According to MACE-MPA-0 (machine-learned potential), Ga2AlInP4 (Pm) has a mixing enthalpy with respect to Pm GaAlP2 and Pm GaInP2 of 12.86 meV/atom.